Calculated properties

Task: estimate the r2SCAN+rVV10 result for Pb<sub>3</sub>GeO<sub>4</sub> in Cm (at 3 GPa).
Answer: calculated band gap 1.69 eV

Task: estimate the HSEsol result for Mo<sub>3</sub>WS<sub>3</sub>Se<sub>5</sub> in P3m1 (-3.6% biaxial strain in the (0001) plane).
Answer: calculated band gap 0.81 eV

Q: What does PBE+D3(BJ) give for ordered In<sub>0.25</sub>Ga<sub>0.75</sub>S in P3m1?
A: The calculated band gap is 1.21 eV.

As measured, Mg0.5Zn0.5O (alloy) has a band gap of 4.5 eV (film).
Q: What does LDA give for ordered Mg<sub>0.5</sub>Zn<sub>0.5</sub>O in P3m1 (+0.8% biaxial strain in the (0001) plane)?
A: The calculated band gap is 1.65 eV.